Simulation summary

VRu2Zn (Fm-3m), neutral Zn-on-V antisite, 32-atom cell
functional: r²SCAN+SOC
density of states within about 0.4 eV of the Fermi energy: 0.794 states/eV per atom

KTlCl2 (Fm-3m)
functional: DFT-r2SCAN
CBM effective mass: 0.49 m_e

TaIr2 (Cmmm), (010) surface, 18.0 Å film
functional: SCAN+rVV10
remark: doubtful: it includes the strain energy of another functional's geometry
surface formation energy: 3.7 J/m^2

RuTaLiSi (F-43m, No. 216)
functional: r²SCAN+SOC
CBM effective mass: 0.35 m_e

PtRhMg6 (C2/m, No. 12), neutral Mg-on-Rh antisite, simulation box of 32 atoms
functional: DFT-PBEsol
density of states within about 0.4 eV of the Fermi energy: 0.355 states/eV per atom

PdPtBa2 (P2_1/m, No. 11)
functional: PET-OMat-S (machine-learned potential)
lowest optical phonon frequency at Γ (imaginary shown as negative): 40.40 cm⁻¹

CuNi6Ir (Fmmm, No. 69)
functional: DFT-r2SCAN
net magnetic moment μ: 0.6 μ_B/atom

Sn4CoMn, slab cut parallel to the (100) plane, approximately 10 Å thick
functional: DFT-HSE06
net magnetic moment μ: 0.9 μ_B/atom

Al2CuNi2 (R3m, No. 160), neutral Cu-site vacancy, 35-atom host supercell, chemical potentials taken from the elemental phases
functional: SevenNet-0 (machine-learned potential)
defect formation energy: 1.1 eV

SnCdPb2Te4 (R3m, No. 160), (11-20) surface plane, 11.2 Å thick
functional: DFT-r2SCAN
electron affinity (EA): 4.0 eV

Sn2RbKO3 (R-3m, No. 166)
functional: DFT-PBEsol
average volume per atom: 22 Å^3/atom

CuCaBN (P4/nmm, No. 129), neutral Cu-site vacancy, 32-atom host supercell, chemical potentials taken from the elemental phases
functional: DFT-PBEsol
remark: doubtful
defect formation energy: 1.1 eV